First-principles data

With DFT-LDA, we obtain for V_Ge^{×} (site 1 of 3) in ordered Ge1.5Si1.5N4 [No. 6] (28 atoms per supercell) a computed width of the largest electronic gap close to E_F of 2.279 eV and a computed energy gap between occupied and unoccupied states of 0.000 eV.